Simulation summary

[DFT (PBE)] cubic CeOSe (space group No. 216): average volume per atom = 22.1 Å3/atom
[HSEsol] berthierite (FeSb2S4) (space group No. 62), at 4 GPa: computed lowest direct band-gap energy E_dir = 1.768 eV
[r2SCAN meta-GGA] calcite-type MnCO3, -1% biaxial strain in the (10-10) plane: cell length c = 15.36 Å, crystallographic density Dx = 3.782 g/cm3, mean distance to the closest neighbouring atom = 1.466 Å, minimum distance from C to its nearest neighbors = 1.290 Å, d_max from C to its first coordination shell = 1.291 Å, out-of-plane strain normal to (10-10) = 0.857 % [lab value: unstrained MnCO3 (rhodochrosite, R-3c): a = 4.74, c = 15.54 Å, density = 3.6 g/cm³ (mean specific gravity of gem material)]
[PBE+D3(BJ)] monoclinic TiVS2Se2 (space group No. 10): average distance from the V site to its 6 nearest neighbors = 2.442 Å
[DFT (PBEsol)] trigonal copper zinc tin oxide Cu2ZnSnO4 (space group No. 164), -1% biaxial strain in the (0001) plane: average DOS within approximately ±0.2 eV of the Fermi level = 0.566 states/eV per atom, strain energy Es = 1.498 meV per atom, average of the two in-plane principal stresses (tension taken as positive) = -1.432 GPa
[DFT (PBE)] NaLiAg2Te2 (space group P-3m1): hole effective mass (harmonic mean over directions) = 0.186 mₑ
[MACE-MPA-0 (machine-learned potential)] Y3Sc4InN8 (space group Pm), at 3 GPa: average volume per atom = 12.7 Å3/atom
[DFT (PBEsol)] trigonal cadmium magnesium zinc oxide Cd3MgZn2O6 (space group No. 157), -1% uniaxial strain along [11-20]: strain energy Es = 0.336 meV per atom, uniaxial stress σ (positive in tension) = -0.740 GPa